{"compound": "SrLa2Bi2O2", "space_group": "#139", "method": "r²SCAN", "cell volume per atom [Å^3/atom]": 27.2}
{"compound": "pyrochlore LHO", "space_group": "#227", "system": "(111) surface", "method": "r²SCAN", "γ_surf [J/m2]": 1.20}